First-principles data

formula & space group & case & theory & remark & result \\
\hline
two-dimensional MoS2 monolayer & - & one impact of a neutral 5 eV O atom, incident along the normal, aimed at a point 0.1 Å from the highest Mo atom, on a line that passes 1.77 Å from S at the top and 1.80 Å from S at the top, slab at 0 K, depths below the host's highest atom, negative above it & r2SCAN molecular dynamics & one trajectory, not a mean & distance from the projectile to the nearest atom at 73.6 fs 1.79 angstrom; distance from the projectile to the nearest atom at 94.7 fs 1.39 angstrom; distance from the projectile to the nearest atom at 220 fs 1.55 angstrom; distance from the projectile to the nearest atom at 303 fs 1.29 angstrom; distance from the projectile to the nearest atom at 410.3 fs 1.71 angstrom; distance from the projectile to the nearest atom at 564.8 fs 1.66 angstrom \\
isolated N adatom on W(100) & - & - & transition-state theory on r2SCAN+rVV10 & this method missed its lab check on barriers; probably depends on the cell's size; the slab's magnetism may be an artefact & hopping rate per path in the easiest direction at 25 °C 0.37 s⁻¹; hopping rate per path in the easiest direction at 100 °C 170 s⁻¹; hopping rate per path in the easiest direction at 250 °C 180000 s⁻¹; hopping rate per path in the easiest direction at 400 °C 8.3e+06 s⁻¹ \\
t-HfO2:La (P42/nmc) with 12.5% La on the cation sublattice and 3.12% charge-compensating V_O on the O sublattice & - & clamped to the polar phase's (001) plane at +2% biaxial strain, in its own lowest orientation, one quasi-random Hf28La4O62 cell & PBEsol & not checked against measurements; the tetragonal cell is distorted, and is tetragonal only on average & mean electronic dielectric constant 5.01 \\
β-Si3N4 & #176 & (Si_N–Si_N) defect complex, charge -1, spin 1/2, on the N site with 3 Si at a mean 1.73 Å and the N site with 3 Si at a mean 1.73 Å, about C1 symmetry, nucleus: Si with 4 N at 1.73 to 1.74 Å, 5.29 Å from the atom with the most spin & r2SCAN on HSE06 geometries & this charge is never the stable one & atomic spin population (Voronoi partitioning) 0.011 electrons \\